Calculated properties

Formula; System; Functional; Remark; Adatom binding energy Eb, free-atom reference (positive = bound) [eV]
a single Rh adatom on α-cristobalite SiO2(101) with 4.9 single silanols per nm²; unreacted with the surface; rev-vdW-DF2; "the same calculation in r2SCAN+rVV10 missed its lab check; may include a change of the surface itself"; 1.43
single Co adatom on monolayer h-BN; before reaction with the surface; rev-vdW-DF2; the same calculation in r2SCAN+rVV10 missed its lab check; 0.56
a single Sn adatom on monolayer WSe2; unreacted with the surface; rev-vdW-DF2; "the same calculation in r2SCAN+rVV10 missed its lab check; the program warned about an electronic state"; 0.98
a single Co adatom on Co(0001); unreacted with the surface; r2SCAN+rVV10; this method missed its lab check; 3.95
single W adatom on bare bixbyite In2O3(111); adsorbate–surface reactions permitted; r2SCAN+rVV10; "this method missed its lab check; it reacts with the surface, and a lower structure may well be missing"; 6.88
individual Cu atom on the (111) surface of Ag; before reaction with the surface; RPBE; the same calculation in r2SCAN+rVV10 missed its lab check; 1.95
a single Cu adatom on bare WC(0001), ending in W; unreacted with the surface; RPBE; the same calculation in r2SCAN+rVV10 missed its lab check; 2.91
a single Ni adatom on bare Ge(100), with buckled dimers (p(2×2)); including any reaction with the surface; r2SCAN+rVV10; "this method missed its lab check; an atom lies within the surface; it reacts with the surface, and a lower structure may well be missing"; 3.95
a single Mo adatom on hydroxylated α-Al2O3(0001), with 15.3 bridging OH per nm²; unreacted with the surface; r2SCAN+rVV10; "this method missed its lab check; rests on an intact structure that is metastable against reacting with the surface"; 0.55
Ru/TiC(100) (single adatom, bare surface); before reaction with the surface; RPBE; the same calculation in r2SCAN+rVV10 missed its lab check; 3.76
individual In atom on the (110) surface of W; before reaction with the surface; r2SCAN+rVV10; this method missed its lab check; 3.35
single Rh adatom on H-terminated Si(111) (one H per surface Si atom); adsorbate–surface reactions permitted; r2SCAN+rVV10; "this method missed its lab check; it reacts with the surface, and a lower structure may well be missing"; 4.58
W/AlN(10-10) (single adatom, bare surface); before reaction with the surface; HSE06+D3(BJ)//r2SCAN+rVV10; the same calculation in r2SCAN+rVV10 missed its lab check; 3.39
a single Pt adatom on bare GaN(10-10); unreacted with the surface; rev-vdW-DF2; "the same calculation in r2SCAN+rVV10 missed its lab check; the program warned about an electronic state"; 4.04
one palladium atom adsorbed on the bare (001) face of β-phase Mo2N; before reaction with the surface; r2SCAN+rVV10; "this method missed its lab check; the slab's magnetism may be an artefact"; 4.39
single Sb adatom on a free monolayer of MoS2, with one top S in 16 missing; before reaction with the surface; rev-vdW-DF2; the same calculation in r2SCAN+rVV10 missed its lab check; 3.36
a single Rh adatom on Ti(0001); unreacted with the surface; RPBE; "the same calculation in r2SCAN+rVV10 missed its lab check; the slab's magnetism may be an artefact"; 6.16
individual Al atom on the (110) surface of Ta; before reaction with the surface; r2SCAN+rVV10; this method missed its lab check; 3.97
Al/InP(110) (single adatom, bare surface); before reaction with the surface; HSE06+D3(BJ)//r2SCAN+rVV10; "the same calculation in r2SCAN+rVV10 missed its lab check; may include a change of the surface itself"; 2.53
a single Cu adatom on Ru(0001), with a quarter layer of O in hcp hollows (2×2); unreacted with the surface; r2SCAN+rVV10; "this method missed its lab check; the slab's magnetism may be an artefact"; 3.16
single molybdenum adatom on the (111) surface of TiN with a full monolayer of fluorine where the next nitrogen layer would be; before reaction with the surface; DFT-PBEsol; "the same calculation in r2SCAN+rVV10 missed its lab check; rests on an intact structure that is metastable against reacting with the surface; an idealized termination"; 0.05
individual Mn adatom on a bare (-111)-oriented monoclinic HfO2 substrate; before reaction with the surface; DFT-PBEsol; "the same calculation in r2SCAN+rVV10 missed its lab check; rests on an intact structure that is metastable against reacting with the surface"; 1.54
isolated Cu atom adsorbed on the basal plane of single-layer 1T-HfS2; before reaction with the surface; HSE06+D3(BJ)//r2SCAN+rVV10; "the same calculation in r2SCAN+rVV10 missed its lab check; the program warned about an electronic state"; 2.43
adsorbed Ni monomer on clean TaN(100) (cubic, distorted); before reaction with the surface; DFT-PBEsol; "the same calculation in r2SCAN+rVV10 missed its lab check; a soft, vacancy-free slab, unlike the real crystal"; 3.96